DFT results

AlN0.933As0.067 [P63mc], random-alloy phase by r²SCAN -> heat of formation -1.45 eV per atom